formula	space group	method	result
Ga3La3RhSi2	No. 189	r²SCAN	field gradient Vzz (Ga) -8.97 ×10²¹ V/m²; field gradient's asymmetry (Ga) 0.11; quadrupole coupling size (Ga) 37.1 MHz; highest NQR line (Ga) 18.6 MHz; field gradient Vzz (Si) -5.63 ×10²¹ V/m²; field gradient's asymmetry (Si) 0.00
LiMg2Rh	Fm-3m	r²SCAN	nearest neighbours (Li–Mg) 2.75 Å; nearest neighbours (Mg–Rh) 2.75 Å
Li2Mo4O13	No. 2	r²SCAN	nearest neighbours (Mo–O) 1.68 Å; nearest neighbours (Li–O) 1.90 Å
C2H7ClN4S	No. 14	r²SCAN+rVV10	nearest neighbours (H–N) 1.02 Å; nearest neighbours (C–N) 1.32 Å; nearest neighbours (C–S) 1.67 Å; nearest neighbours (H–Cl) 2.23 Å